According to sX-LDA, the (001) surface of Rb2MoO2S2 [No. 15] (4.2 Å thick film) has an electron affinity χ of 2.87 eV.
According to PBEsol+D3(BJ), a sheet of BaSbSe2F [P21/c] (2 layers) has a calculated minimum direct energy gap of 1.238 eV.
At the DFT-r2SCAN level, a neutral Sc vacancy (site 1 of 3) in Y2Sc3InN6 [No. 25] (24-atom supercell) (remark: doubtful: the moment doesn't fit the electron count, so bands are partly filled on this k-mesh) shows a net spin magnetic moment per cell of 2.469 Bohr magnetons and a largest atomic spin magnetic moment of 0.370 Bohr magnetons.
According to DFT-HSE06, NiTl6 [No. 123] has a calculated E_gap of 0.00 eV.